First-principles data

YNbO4 [P2/c], (010) surface, 16.2 Å film by HSE06 hybrid DFT -> calculated VBM–CBM gap 4.74 eV; vs experimental value: bulk YNbO4 (C2/c): band gap 4.1 eV
Ca3 N6 Y1 Zr2 [#12] by r2SCAN meta-GGA -> DOS near EF (about ±0.4 eV) 0.572 states/eV per atom
Zr2TiPdTe8, neutral Ti-on-Zr antisite (site 1 of 2) in a sheet, 36-atom cell by r2SCAN+D3(BJ) -> calculated E_LUMO − E_HOMO 0.000 eV
C4 Hf2 Si1 Zr1(11-20) [#156], 3.5 Å film by DFT (PBEsol) -> E_surf 1.68 J/m^2
C6 Cr23 [#225], aluminum-on-chromium substitution (4-fold site), 1 in 23 by MS-B86bl -> DOS near EF (about ±0.4 eV) 0.849 states/eV per atom
Hf1 S4 Sn1 [#15] by PET-OMAD-S+D3(BJ) (machine-learned potential) -> min. optical phonon freq. at Γ (imag. as negative) 55.21 cm^-1
N1 Ta1 V1 [#156], niobium-on-tantalum substitution, 1 in 9 by DFT (PBEsol) -> ΔE_sub 0.03 eV
CaAlAsO [P63mc], (11-20) surface, 5.8 Å film by r2SCAN+D3(BJ) -> E_surf 1.11 J/m^2